HSE06 hybrid DFT run on Ge dangling bond backed by two Ge atoms and one Si atom near the interface of SiO₂ on Si₀.₂₅Ge₀.₇₅(001) at its own lattice constant, 0.5 Å into the Si0.25Ge0.75 from interface 2, total charge +1, reaction: Ge-H + H on an anion → bare Ge + H2 (remark: one path at one site in one model; this method missed its lab check) finished: energy of the reaction's starting state measured from an isolated uncharged dangling bond, H₂ in vacuum and a hole at the Si₀.₂₅Ge₀.₇₅ valence-band top = 0.22 eV, ETS relative to isolated DB⁰ + H₂(g) + h⁺ at the Si₀.₂₅Ge₀.₇₅ VBM = 0.87 eV, final-state energy minus the summed energies of the lone neutral dangling bond, gas-phase H₂ and a hole at the Si₀.₂₅Ge₀.₇₅ valence band edge = 0.49 eV
a collision-limit estimate on PBE0-D3(BJ) with Lindemann falloff run on gas-phase reaction SiF3I → SiF3 + I (remark: not checked against measurements) finished: log k upper limit (base 10, k in s⁻¹) at 300 °C and 100 Pa N₂ = -14.0
DD-r2SCAN run on zinc monoxide, complex of an O monovacancy and H in an interstitial position, net spin 0 μB at charge +3 and 1 μB at charge +2, in a metastable form at charge +3 (remark: one charge is never the lowest (negative U); the pair isn't bound at some charges; such values missed their lab check) finished: vertical excitation energy from the defect level to the CBM, initial charge state +2 = 2.89 eV, vertical photoluminescence energy for hole capture at charge +2 = 0.46 eV
r2SCAN+rVV10//rev-vdW-DF2 run on titanium trialuminide (213) surface (I4/mmm, tetragonal), outer planes as cut: Al/Ti/Al/Al at depths of 0.0/0.4/0.7/1.1 Å, axes: 3.8 × 3.8 × 8.6 Å (remark: not checked against measurements) finished: electron work function = 4.3 eV
HSE06-D3(BJ)//r2SCAN+rVV10 run on Cl-covered Si(001)-2×1, reaction P(SiH3)3(g) + Cl* → P(SiH3)2* + SiH3Cl(g) (exchange with a surface group; the two bonds swap partners) at a surface Ge atom next to Si, 2.36 nm² cell (remark: not checked against measurements) finished: barrier height referenced to the adsorbed state = 0.80 eV, transition-state energy relative to the separated reactants = 0.36 eV, barrier for the back reaction of the adsorbed products = 0.59 eV
HSE06 on r2SCAN geometries run on SnO2 (P42/mnm) with S on 3.12% of the O sites (1.7×10²¹ cm⁻³), periodic array of neutral dopants, at the undoped r2SCAN lattice, site symmetry m, no spin-orbit coupling (remark: not checked against measurements; another form is close in energy, and other methods may prefer it) finished: ΔE_VBM (doped minus undoped, host cores aligned) = -0.149 eV, band-unfolding weight of the VBM state = 76 %, sulfur character of the valence band edge = 3.8 %, EC(doped) − EC(undoped) with the host cores aligned = 0.162 eV, conduction-band-edge spectral weight after doping = 96 %, sulfur character of the conduction band edge = 2.3 %
optB88-vdW//rev-vdW-DF2 run on HfSi (Pnma), (111) surface, outer planes as cut: Si/Hf/Si/Hf at depths of 0.0/0.7/0.8/1.1 Å, axes: 6.9 × 3.8 × 5.2 Å (remark: not checked against measurements) finished: surface energy per unit area = 1.9 J/m^2
B2GP-PLYP-D3(BJ)//ωB97X-D3(BJ) run on gas-phase dissociation Hdmamp → CH3C(CH2)(CH3)OH + NMe2, parent molecule: 1-dimethylamino-2-methyl-2-propanol (remark: not checked against measurements) finished: bond dissociation energy (BDE) at 0 K = 3.29 eV
rev-vdW-DF2//r2SCAN+rVV10 run on amorphous SiO2 with 4.1 OH per nm², reaction O-H* + HfCp(NMe2)3 → O-Hf(C5H5)(NMe2)2* + HNMe2 (HfCp(NMe2)3 = (cyclopentadienyl)tris(dimethylamido)hafnium) at a full inhibitor layer of trimethoxy(phenyl)silane (bound by SiPh(OMe)3 + H* → SiC8H11O2* + CH4O; 2.1 per nm²), less one molecule per cell,, 1.45 nm² cell (remark: not checked against measurements; one patch of a glass that a learned potential made; the reference layer relaxed to a lower form; the slab has a lower form) finished: transition-state energy relative to the separated reactants = -0.65 eV, surface reaction barrier starting from the adsorbed state = 0.35 eV, shift of the transition-state energy by the inhibitor, inhibited less uninhibited surface, each at its best site = 0.81 eV, adsorbed-product state energy with respect to the isolated reactants = -1.38 eV, reaction energy between isolated reactants and isolated products = -1.26 eV
RPBE//r2SCAN+rVV10 run on bare Mo(110) facet, reaction F* + SiF3* → SiF4 (ligand's removal by a reducing agent's fragment; following SiF4 → SiF3* + F*; the grafted Si is bonded to three Mo of the surface), 1.12 nm² cell (remark: not checked against measurements) finished: energy of reaction to the separated products = 0.34 eV, energy change of reaction up to the adsorbed products = 0.60 eV, desorption energy E_des (gaseous product) = -0.26 eV
r2SCAN on r2SCAN+rVV10 geometries run on vacancy of O at the 180° domain wall on (11-20) in R3c LiNbO3, the Y wall, charge +2, defect at (0.625, 0.875, 0.25) of the non-polar parent's rhombohedral cell, one defect per 82 Å² of wall (remark: not checked against measurements; uncorrected for its images' field, which can attract the wall) finished: trapping energy of the defect at the domain wall, positive if attractive = 0.189 eV, absolute energy difference between the two domains = 0.024 eV
PBE0-D3(BJ)//ωB97X-D3(BJ) run on the gas-phase dissociation SnCl3(OMe) → SnCl2(OMe) + Cl (remark: not checked against measurements) finished: bond dissociation energy (BDE) at 0 K = 3.50 eV